Compound, System, Functional, Remark, Coating-induced vacuum level shift without band bending [eV]
"hydroxylated wurtzite ZnO(0001), with 5.6 bridging OH per nm²", "ordered monolayer of the aminosilane C22H49NSi (O-H* + R-SiMe2(NMe2) → O-SiMe2R* + HNMe2, R = octadecyl), 2.22 molecules per nm², 2 per cell", rev-vdW-DF2, this kind of calculation missed its lab check; the polar slab has an unscreened field; such changes were mostly too negative, 0.62
bare AlN(10-10), "ordered monolayer of the amine C10H6F17N (R-NH2 → RNH2*, R = 1H,1H,2H,2H-perfluorodecyl), 3.24 molecules per nm², 1 per cell", rev-vdW-DF2, "this kind of calculation missed its lab check; such changes were mostly too negative; protons moved, so the layer isn't quite the equation's product", 0.21